First-principles data

With WC, we obtain for MgCdAl3InS8 (space group R3m) (remark: doubtful: it includes the strain energy of another functional's geometry) a formation energy referenced to the F-43m phases of MgCdIn4S8 and MgCdAl4S8 of 9.608 meV per atom.
With DFT-PBE, we obtain for MgCdAl2In2S8 (space group Imm2) a formation energy referenced to the F-43m phases of MgCdIn4S8 and MgCdAl4S8 of 17.20 meV per atom.